First-principles data

r²SCAN predicts that a nearest-neighbor As$_\text{Si}$–F$_\text{i}$ pair in elemental silicon (in its lowest form at each charge) has a relaxation volume of the defect with charge 0 of 10.0 Å^3, a rate of change of formation energy with (001) in-plane biaxial tensile strain at charge 0 of -76 meV/%, a strain derivative of the defect formation energy for uniaxial stress along [110] (tensile strain positive), charge state 0, minimum over defect orientations of -38 meV/% and a maximum ∂E$_{form}$/∂ε over orientations, uniaxial tension along [110] with lateral relaxation, charge state 0 of -34 meV/%.

LAK predicts that alpha-moly disilicide (r2SCAN structure) has an areal ballistic conductance for transport normal to the (001) plane of 0.103 ×10¹⁵ S/m², an areal ballistic conductance for transport normal to the (100) plane of 0.0995 ×10¹⁵ S/m², an areal ballistic conductance for transport normal to the (110) plane of 0.104 ×10¹⁵ S/m², an areal ballistic conductance for transport normal to the (101) plane of 0.113 ×10¹⁵ S/m² and an areal ballistic conductance for transport normal to the (111) plane of 0.110 ×10¹⁵ S/m².

r²SCAN predicts that S substituting for Mo at the coincidence interface of tetragonal MoSi2(110) with bcc Ta(110) (substituting on the most open Mo site, one solute atom per 1.06 nm², matched at 3:7 surface cells, rotated by 24.7°, Ta strained by 1.4% and -3.1%) (remark: not checked against measurements; an idealized interface, with no sites tried inside the Ta; the solute relaxes over 1 Å off that site) has an impurity segregation energy with respect to a substitutional lattice site in bulk MoSi$_2$ (negative if bound) of -3.04 eV.

HSE06 on r2SCAN geometries gives an O atom (bonded to 1 In, 1 Ga and 1 Zn; 3.62 Å from the defect) at an O vacancy holding one H (charge -1; as H on metal; the missing O was bonded to 1 In, 1 Ga and 2 Zn; nearest metals Zn at 2.1 Å, In at 2.3 Å, Zn at 2.3 Å, Ga at 2.5 Å and Ga at 3.4 Å) in amorphous 1:1:2 indium-gallium-zinc oxide (remark: such values missed their lab check; a learned potential made the glass; metals trap two of the electrons, and in HSE06 such forms are almost never as stable as charge +1; includes a lasting rearrangement of the glass) an oxygen-17 quadrupolar coupling C_Q of 4.74 MHz.